Simulation summary

cubic MgIn₇ (space group Fm3̄m)
functional: optPBE-vdW
remark: doubtful
density of states within about 0.4 eV of the Fermi level: 0.527 states/eV per atom

AsS2 (space group P21), Ga substituting for As (site 3 of 4), 1 in 8
functional: rVV10
theoretical widest gap near the Fermi level: 1.233 eV
theoretical gap between filled and empty levels: 1.233 eV

orthorhombic LaGe₅ (space group Immm), tin atom occupying a germanium lattice site (10-fold site), 1/20 substitution
functional: r2SCAN
substitution energy: -0.07 eV

tetragonal Sc₂RuCo (space group P4/mmm)
functional: PBEsol+SOC
density of states within about 0.2 eV of the Fermi level: 0.679 states/eV per atom

hexagonal Li₂Ba₂SbBi (space group P6̄m2), (112̄0) surface, 9.8 Å thick film
functional: HSE06
theoretical band gap: 1.12 eV

hexagonal V₄ZnAlC₂ (space group P6̄m2)
functional: r²SCAN+D3(BJ)
remark: doubtful: it includes the strain energy of another functional's geometry
formation energy: -0.53 eV/atom

tetragonal La₄Y₄Sc (space group I4/mmm), (100) surface, 10.6 Å thick film
functional: PBEsol+SOC
density of states within about 0.2 eV of the Fermi level: 1.863 states/eV per atom

trigonal RbLiGeF₆ (space group P312)
functional: r²SCAN+D3(BJ)
theoretical smallest direct gap: 7.377 eV

orthorhombic CsRbPdSe₂ (space group Imm2), (010) surface, 11.4 Å thick film
functional: HSE06
surface energy: 0.41 J/m2

orthorhombic RuIr (space group Pmma), (001) surface, 4.7 Å thick film
functional: r2SCAN
remark: doubtful
density of states within about 0.2 eV of the Fermi level: 1.047 states/eV per atom

monoclinic KLaHfZrO₆ (space group Cm)
functional: PBEsol
mean electronic relative permittivity: 3.395
long-wavelength refractive index (mean over directions): 1.843

CaC₂-III, germanium atom occupying a carbon lattice site (4-fold site), 1/48 substitution
functional: HSE06
substitution energy: 2.60 eV

trigonal Fr₅RbH₂Cl₄ (space group P3m1), distant dopant pair
functional: PET-MAD-S 1.6 (machine-learned potential)
interaction energy of the pair (negative for attraction): 0.098 eV

Ga4Se3S (space group Pmc21), P substituting for Se (site 3 of 3), 1 in 12
functional: PET-OMAD-S+D3(BJ) (machine-learned potential)
substitution energy: 1.21 eV

monoclinic Mg₃Cd₃S₅Te (space group Cm)
functional: r2SCAN
lattice constant a: 15.42 Å
lattice constant b: 4.189 Å
lattice constant c: 9.845 Å

tetragonal RhSn₄ (space group I4₁/acd), (001) surface, 11.6 Å thick film
functional: r2SCAN
density of states within about 0.2 eV of the Fermi level: 0.422 states/eV per atom

tetragonal RuRh₄Pt₄ (space group I4/mmm), (100) surface, 8.2 Å thick film
functional: HSE06
remark: doubtful: it includes the strain energy of another functional's geometry
surface energy: 2.27 J/m2

orthorhombic MoW₃Au₈ (space group Imm2)
functional: r2SCAN
density: 18.38 g/cm³
mean distance to the nearest neighbour: 2.753 Å
lattice constant a: 8.489 Å
lattice constant b: 9.456 Å
lattice constant c: 5.003 Å
mean distance from Mo to its 12 nearest neighbours: 2.866 Å

orthorhombic Ca₂PtPd₃Ga₄ (space group C222), cadmium atom occupying a gallium lattice site (site 2 of 3), 1/12 substitution
functional: optB88-vdW
remark: doubtful: it includes the strain energy of another functional's geometry
substitution energy: 0.48 eV

hexagonal BaIrO₃ (space group P6₃mc)
functional: optB88-vdW
theoretical band gap: 0.00 eV
measured: BaIrO3 (9R, C2/m): optical gap 0.15 eV (single crystal, approximate, gap opening below the 180 K magnetic transition)

triclinic Hf₂Zr₂S₅Te₃ (space group P1), neutral tellurium-on-sulfur antisite (site 4 of 5), 24-atom cell, μi = μi(pure element)
functional: HSE06+D3(BJ)
remark: doubtful: it includes the strain energy of another functional's geometry
formation energy: 1.24 eV

trigonal Mg₆Ir₂Ag (space group P3̄m1), (101̄0) surface, 7.9 Å thick film
functional: HSE12s
remark: doubtful: it includes the strain energy of another functional's geometry
surface energy: 1.35 J/m2

tetragonal V₄Rh₄Co (space group I4/mmm)
functional: MACE-MPA-0 (machine-learned potential)
formation energy: -0.28 eV/atom

tetragonal V₃Al (space group P4/mmm), (110) surface, 8.6 Å thick film
functional: r2SCAN
work function: 4.77 eV

Ge5S2Se2Te (space group R3m), (11-20) surface, 7.8 Å film
functional: LDA
ionization potential: 5.11 eV

TaW3N4 (space group Pmm2), neutral Ta vacancy, 32-atom cell, from the pure elements
functional: r²SCAN+D3(BJ)-ATM+SOC
remark: doubtful: it includes the strain energy of another functional's geometry
formation energy: 0.39 eV

monoclinic Y₃Cu₂Zn₄ (space group C2/m), (001) surface, 7.6 Å thick film
functional: HSE03
density of states within about 0.2 eV of the Fermi level: 0.855 states/eV per atom

rhombohedral In₃Ga₂As₄Sb (space group R3m), (112̄0) surface, 6.4 Å thick film
functional: HSE06
theoretical band gap: 0.93 eV

trigonal KFeMo₂O₈ (space group P3̄), neutral iron-on-molybdenum antisite, 36 atoms/cell
functional: r²SCAN+rVV10
net spin moment of the cell: 17 μB
largest spin moment on one atom: 4.008 μB

tetragonal Nb₅Cr₄Fe (space group P4/mmm), (101) surface, 9.0 Å thick film
functional: PBEsol
remark: doubtful
surface energy: 3.08 J/m2

triclinic HgHI (space group P1), freestanding sheet, 1-layer slab
functional: PBEsol+D3
theoretical band gap: 1.71 eV

Cr3CAs (space group Cmcm)
functional: LDA
remark: not the ground state
density of states within about 0.4 eV of the Fermi level: 1.085 states/eV per atom
spin polarisation near the Fermi level: -0.08 %
largest spin moment on one atom: 0.031 μB